[r²SCAN+D3] amorphous Ge21As13Se66 (remark: a learned potential made the glass): calculated band gap excluding tail states = 1.841 eV
[HSE06] As16Te84 glass (remark: a learned potential made the glass): calculated band gap excluding tail states = 1.108 eV
[HSE06] amorphous Ge23S67.8Te9.2 (remark: a learned potential made the glass): calculated band gap excluding tail states = 2.630 eV
[HSE06] Sb23Ge10Si10Te57 glass (remark: a learned potential made the glass): calculated band gap excluding tail states = 1.398 eV
[HSE06] amorphous Ge23S44.7Te32.3 (remark: a learned potential made the glass): calculated band gap excluding tail states = 1.907 eV
[HSE06] Ge30Si10Sb9Se51 glass (remark: a learned potential made the glass): calculated band gap excluding tail states = 1.903 eV
[HSE06] amorphous Ge15Si12Ga5Te68 (remark: a learned potential made the glass): calculated band gap excluding tail states = 1.339 eV
[HSE06] amorphous As34Se66 (remark: a learned potential made the glass): calculated band gap excluding tail states = 2.209 eV
[HSE06] amorphous Sb19Ge17Ga14S50 (remark: a learned potential made the glass): calculated band gap excluding tail states = 2.093 eV
[HSE06] Ge34Si14S40.6Se11.4 glass (remark: a learned potential made the glass): calculated band gap excluding tail states = 2.291 eV
[HSE06] Ge32Te68 glass (remark: a learned potential made the glass): calculated band gap excluding tail states = 1.228 eV
[HSE06] Ge27Si14Ga7S45.2Se6.8 glass (remark: a learned potential made the glass): calculated band gap excluding tail states = 2.244 eV